First-principles data

Mg₂Pd₉Sb in P4/mmm; r2SCAN meta-GGA (remark: metallic, and in good metals electrons carry most of the heat); bulk over shear modulus 3.53; longitudinal sound speed 4.53 km/s; transverse sound speed 2.05 km/s; mean sound speed 2.32 km/s; Debye temperature 276 K; minimum lattice thermal conductivity 0.77 W/(m K)
Sc3Zn2Al4 in C2/m; r2SCAN meta-GGA (remark: metallic, and in good metals electrons carry most of the heat); bulk over shear modulus 1.21; longitudinal sound speed 6.93 km/s; transverse sound speed 4.34 km/s; mean sound speed 4.78 km/s; Debye temperature 544 K; minimum lattice thermal conductivity 1.3 W/(m K)
ScAsSe in I4/mmm; r2SCAN meta-GGA (remark: metallic, and in good metals electrons carry most of the heat); bulk over shear modulus 1.69; longitudinal sound speed 5.37 km/s; transverse sound speed 3.09 km/s; mean sound speed 3.43 km/s; Debye temperature 378 K; minimum lattice thermal conductivity 0.88 W/(m K)
HfZr2AuN in P4/mmm; r2SCAN meta-GGA (remark: metallic, and in good metals electrons carry most of the heat); bulk over shear modulus 2.05; longitudinal sound speed 5.13 km/s; transverse sound speed 2.79 km/s; mean sound speed 3.11 km/s; Debye temperature 358 K; minimum lattice thermal conductivity 0.89 W/(m K)